LaPtGe<sub>2</sub> (Immm) by r2SCAN meta-GGA => computed bandgap 0.00 eV
Ba<sub>2</sub>FeInO<sub>6</sub> (P4/mmm) by HSE06 hybrid DFT => computed bandgap 0.00 eV
Ba<sub>3</sub>Ta<sub>2</sub>S<sub>8</sub> (P2/m) by HSE06 hybrid DFT => computed bandgap 1.37 eV
Ca<sub>6</sub>TeSe<sub>5</sub> (C2/m) by HSE06 hybrid DFT => computed bandgap 2.76 eV